Calculated properties

crystal, case, theory, remark, "standard deviation of the whole ESR pattern from In, Ga and H hyperfine splittings [mT]", "standard deviation of the whole ESR pattern from In, Ga and H hyperfine splittings (without the nucleus that adds most) [mT]", participation ratio of the spin (as a share of a cell of about 170 atoms)
InGaZnO4 in the amorphous phase, "interstitial H (charge 0; as H on metal; nearest metals Zn at 1.7 Å, Ga at 2.4 Å, In at 2.7 Å, Zn at 2.8 Å and Ga at 2.9 Å)", HSE06 on r2SCAN geometries, not checked against measurements; a learned potential made the glass; the structure isn't a minimum in HSE06; this form is never the stable one in HSE06, 17.0, 6.3, 0.033